DFT-PBEsol gives substitutional Ta on the Ti site (site 1 of 2) in TiCo3 (space group #12) (1/9 substitution) a ΔE_sub of 0.06 eV.